Calculated properties

SrRu2GeAs in #107 / DFT-PBEsol / second-order elastic constant C33: 118.6 GPa / second-order elastic constant C44: 60.56 GPa / Poisson's ratio (Hill): 0.237 / polycrystalline longitudinal sound velocity: 4.827 km/s / transverse acoustic velocity vT in polycrystalline form: 2.835 km/s / ΘD (elastic): 352.9 K